Formula  Symmetry  Theory  Shear modulus μ [GPa]  Young's modulus of elasticity [GPa]
Ba2Cd2(PO4)2(TeO3)  P21/c  r²SCAN  20  54
Mn3Pd  P-4m2  r²SCAN  47  124
Ti4GeN2  Cmcm  r²SCAN  114  288
Sr5Cu2O8  I4/mmm  r2SCAN+U  48  125
BiMg2O4  Fd-3m  r²SCAN  44  119
CaZnSi3O8  P-1  r²SCAN  42  108
β-bismuth(III) fluoride  -  r2SCAN+rVV10  41  109
Ca2SnN2  P42/mbc  r²SCAN  57  139
Y2Ag2InSn  P3m1  r2SCAN+rVV10  39  101
Au9Zn4  I4/m  r²SCAN  17  50
Ca47VSn16O16  I4/mmm  r²SCAN  52  121
Bi2GeSe4  R3m  r2SCAN+rVV10  22  54